Simulation summary

compound; symmetry; method; bulk modulus [GPa]
monoclinic NaSbTi₂O₆; C2/m; MACE-MPA-0 (machine-learned potential); 70
TaWMoRu; F-43m; DFT-LDA; 300
hexagonal La₂InN; P6₃/mmc; PET-OMat-S (machine-learned potential); 55
monoclinic InGaAl₂Sb₂As₂; Cm; MACE-MPA-0 (machine-learned potential); 51